{"formula": "Co2GeLaScSi", "sg": "#44", "xc": "LDA", "remark": "doubtful: it includes the strain energy of another functional's geometry", "mixing enthalpy with respect to P4mm La2Co2GeSi and P4mm Sc2Co2GeSi [meV atom⁻¹]": 47.73}